DFT-r2SCAN run on Ta at the (11-24)[1-100] symmetric tilt grain boundary in hcp Ru, substituting for Ru 1.2 Å from the boundary plane, one solute atom per 0.65 nm² (remark: this method missed its lab check) finished: segregation energy from a substitutional site in bulk Ru (negative if bound) = -0.08 eV